With HSE, we obtain for WGeSi (Fmm2) a calculated bandgap of 0.00 eV.
With HSE, we obtain for a film with its surfaces parallel to the (110) planes of Ca$_5$ZnIn$_4$ (about 8 Å thick, with Al for the outermost In) a calculated bandgap of 0.00 eV.